We ran r2SCAN on half-Heusler HfCoSb (F-43m) and found that its one-dimensional rms displacement of Hf atoms at 0 K is 0.028 Å, its one-dimensional rms displacement of Co atoms at 0 K is 0.037 Å and its one-dimensional rms displacement of Sb atoms at 0 K is 0.031 Å.
When silver perrhenate (I41/a, no. 88) is calculated with r2SCAN, the one-dimensional rms displacement of Ag atoms at 0 K is 0.048 Å, the one-dimensional rms displacement of Re atoms at 0 K is 0.036 Å and the one-dimensional rms displacement of O atoms at 0 K is 0.066 Å.
When β-sodium aluminate is calculated with r2SCAN, the one-dimensional rms displacement of Na atoms at 0 K is 0.064 Å, the one-dimensional rms displacement of Al atoms at 0 K is 0.044 Å and the one-dimensional rms displacement of O atoms at 0 K is 0.057 Å.
We ran r2SCAN+U on NaNiAsO4 (R-3, no. 148) and found that its one-dimensional rms displacement of Na atoms at 0 K is 0.086 Å, its one-dimensional rms displacement of Ni atoms at 0 K is 0.040 Å, its one-dimensional rms displacement of As atoms at 0 K is 0.035 Å and its one-dimensional rms displacement of O atoms at 0 K is 0.064 Å.
We ran r2SCAN+U on SrCo3(PO4)3 (Imma, no. 74) and found that its one-dimensional rms displacement of Sr atoms at 0 K is 0.042 Å, its one-dimensional rms displacement of Co atoms at 0 K is 0.040 Å, its one-dimensional rms displacement of P atoms at 0 K is 0.039 Å and its one-dimensional rms displacement of O atoms at 0 K is 0.056 Å.
We ran r2SCAN+U on MnHfSnO6 (P42nm) and found that its one-dimensional rms displacement of Mn atoms at 0 K is 0.034 Å, its one-dimensional rms displacement of Hf atoms at 0 K is 0.028 Å, its one-dimensional rms displacement of Sn atoms at 0 K is 0.029 Å and its one-dimensional rms displacement of O atoms at 0 K is 0.053 Å.
We ran r2SCAN on calcium orthogermanate (Fddd, no. 70) and found that its one-dimensional rms displacement of Ca atoms at 0 K is 0.047 Å, its one-dimensional rms displacement of Ge atoms at 0 K is 0.036 Å and its one-dimensional rms displacement of O atoms at 0 K is 0.059 Å.
When Ti3Rh5 (Pbam, no. 55) is calculated with r2SCAN, the one-dimensional rms displacement of Ti atoms at 0 K is 0.042 Å and the one-dimensional rms displacement of Rh atoms at 0 K is 0.035 Å.
When MgRuIrO6 (P-31c) is calculated with r2SCAN, the one-dimensional rms displacement of Mg atoms at 0 K is 0.048 Å, the one-dimensional rms displacement of Ru atoms at 0 K is 0.029 Å, the one-dimensional rms displacement of Ir atoms at 0 K is 0.024 Å and the one-dimensional rms displacement of O atoms at 0 K is 0.052 Å.
We ran r2SCAN on RhSbO4 (P21/c, no. 14) and found that its one-dimensional rms displacement of Rh atoms at 0 K is 0.028 Å, its one-dimensional rms displacement of Sb atoms at 0 K is 0.027 Å and its one-dimensional rms displacement of O atoms at 0 K is 0.054 Å.
When NaSr3BiO6 (R-3c, no. 167) is calculated with r2SCAN, the one-dimensional rms displacement of Na atoms at 0 K is 0.063 Å, the one-dimensional rms displacement of Sr atoms at 0 K is 0.040 Å, the one-dimensional rms displacement of Bi atoms at 0 K is 0.026 Å and the one-dimensional rms displacement of O atoms at 0 K is 0.061 Å.
We ran r2SCAN+rVV10 on ordered Hg0.25Cd0.75Te (P-43m, no. 215) and found that its one-dimensional rms displacement of Hg atoms at 0 K is 0.048 Å, its one-dimensional rms displacement of Cd atoms at 0 K is 0.049 Å and its one-dimensional rms displacement of Te atoms at 0 K is 0.043 Å.
When CsErZnTe3 (Cmcm, no. 63) is calculated with r2SCAN+rVV10, the one-dimensional rms displacement of Cs atoms at 0 K is 0.050 Å, the one-dimensional rms displacement of Er atoms at 0 K is 0.038 Å, the one-dimensional rms displacement of Zn atoms at 0 K is 0.051 Å and the one-dimensional rms displacement of Te atoms at 0 K is 0.041 Å.
We ran r2SCAN on GaSnAsO6 (P-31c) and found that its one-dimensional rms displacement of Ga atoms at 0 K is 0.035 Å, its one-dimensional rms displacement of Sn atoms at 0 K is 0.029 Å, its one-dimensional rms displacement of As atoms at 0 K is 0.030 Å and its one-dimensional rms displacement of O atoms at 0 K is 0.050 Å.
We ran r2SCAN on LuTa7O19 (P-6c2, no. 188) and found that its one-dimensional rms displacement of Lu atoms at 0 K is 0.036 Å, its one-dimensional rms displacement of Ta atoms at 0 K is 0.027 Å and its one-dimensional rms displacement of O atoms at 0 K is 0.056 Å.
When Na5MnO4 (Pmn21, no. 31) is calculated with r2SCAN+U, the one-dimensional rms displacement of Na atoms at 0 K is 0.065 Å, the one-dimensional rms displacement of Mn atoms at 0 K is 0.042 Å and the one-dimensional rms displacement of O atoms at 0 K is 0.062 Å.
We ran r2SCAN on calcium iridate (Cmcm, no. 63) and found that its one-dimensional rms displacement of Ca atoms at 0 K is 0.046 Å, its one-dimensional rms displacement of Ir atoms at 0 K is 0.025 Å and its one-dimensional rms displacement of O atoms at 0 K is 0.052 Å.
We ran r2SCAN+U on Cs2NaMnF6 (I4/mmm, no. 139) and found that its one-dimensional rms displacement of Cs atoms at 0 K is 0.043 Å, its one-dimensional rms displacement of Na atoms at 0 K is 0.071 Å, its one-dimensional rms displacement of Mn atoms at 0 K is 0.042 Å and its one-dimensional rms displacement of F atoms at 0 K is 0.068 Å.
When Bi2FePd3O8 (P-1, no. 2) is calculated with r2SCAN+U, the one-dimensional rms displacement of Bi atoms at 0 K is 0.032 Å, the one-dimensional rms displacement of Fe atoms at 0 K is 0.040 Å, the one-dimensional rms displacement of Pd atoms at 0 K is 0.032 Å and the one-dimensional rms displacement of O atoms at 0 K is 0.054 Å.
When SrCaSi (Pnma, no. 62) is calculated with r2SCAN, the one-dimensional rms displacement of Sr atoms at 0 K is 0.049 Å, the one-dimensional rms displacement of Ca atoms at 0 K is 0.054 Å and the one-dimensional rms displacement of Si atoms at 0 K is 0.058 Å.
When MgBeSn2P4 (I-4, no. 82) is calculated with r2SCAN, the one-dimensional rms displacement of Mg atoms at 0 K is 0.058 Å, the one-dimensional rms displacement of Be atoms at 0 K is 0.071 Å, the one-dimensional rms displacement of Sn atoms at 0 K is 0.038 Å and the one-dimensional rms displacement of P atoms at 0 K is 0.050 Å.
When KSrBe2(BO3)2F (P63/m, no. 176) is calculated with r2SCAN, the one-dimensional rms displacement of K atoms at 0 K is 0.057 Å, the one-dimensional rms displacement of Sr atoms at 0 K is 0.043 Å, the one-dimensional rms displacement of Be atoms at 0 K is 0.060 Å, the one-dimensional rms displacement of B atoms at 0 K is 0.052 Å, the one-dimensional rms displacement of O atoms at 0 K is 0.060 Å and the one-dimensional rms displacement of F atoms at 0 K is 0.067 Å.
When cesium sulfate (Pnma, no. 62) is calculated with r2SCAN, the one-dimensional rms displacement of Cs atoms at 0 K is 0.048 Å, the one-dimensional rms displacement of S atoms at 0 K is 0.049 Å and the one-dimensional rms displacement of O atoms at 0 K is 0.074 Å.
We ran r2SCAN on SrAu3In3 (Pmmn, no. 59) and found that its one-dimensional rms displacement of Sr atoms at 0 K is 0.048 Å, its one-dimensional rms displacement of Au atoms at 0 K is 0.039 Å and its one-dimensional rms displacement of In atoms at 0 K is 0.041 Å.